First-principles data

Formula; Symmetry; Method; Remark; Result
Al8Fe6IrPd; I4/mmm, tetragonal; vdW-DF-C09; doubtful: it includes the strain energy of another functional's geometry; ΔHf -0.5 eV per atom
As2MnNiSr; I-4m2, tetragonal; MACE-MPA-0 (machine-learned potential); doubtful: it relaxed to a cell whose proportions differ from the given one's by over 8%; lowest zone-centre optic mode frequency (negative when imaginary) 82.37 cm^-1
C3Nb2V2; C2/m, monoclinic; MACE-MPA-0 (machine-learned potential); -; "G_VRH 136.2 GPa; Young's modulus E in the Hill approximation 345.4 GPa; VRH Poisson's ratio 0.268; polycrystalline P-wave velocity 8.000 km s⁻¹; polycrystalline shear wave velocity 4.504 km s⁻¹; Debye temperature derived from elastic moduli 662.1 K"
BiLi; R-3m, rhombohedral; TPSS; -; mean atomic volume 24 Å3/atom